With PBEsol, we obtain for hafnium platinum sulfide (HfPt2S6) (space group P-31m) a hole effective mass (harmonic mean over directions) of 0.685 mₑ.
With GLLB-SC, we obtain for the (11-20) surface plane of GaBAs2 (space group R3m) (11.2 Å thick film) a calculated Eg of 0.74 eV.
With revPBE, we obtain for cobalt hafnium zirconium silicide (Co4HfZrSi4) (space group Cmmm) a calculated Eg of 0.00 eV.
With PBEsol, we obtain for a neutral interstitial Cu atom in scandium indium gallium oxide (Sc2InGaO6) (space group P-3m1) (calculated in a cell of 30 atoms) (remark: doubtful) a net spin magnetic moment per cell of 0.103 μ_B and a maximum local spin moment of 0.027 μ_B.
Calculations on the (110) surface plane of Ta2WRu intermetallic (space group P4/mmm) (9.0 Å thick film) with PBEsol yield a DOS near EF (about ±0.2 eV) of 0.858 states/eV per atom.
Calculations on an atomically thin sheet of tetradymite-type Sb2SeTe2 (space group R-3m) (layer count 2) with PBEsol+D3 yield an electron affinity of 4.46 eV.
With PBEsol, we obtain for titanium palladium silicide (TiPdSi2) (space group Pmn21) a formation energy from the elements of -0.61 eV per atom.
Calculations on an atomically thin sheet of Hf2SnS3O3 with RPBE (remark: doubtful: it includes the strain energy of another functional's geometry) yield an E_mix (reference: Hf2SnS6 and Hf2SnO6 sheets of the same type) of -27.11 meV atom⁻¹.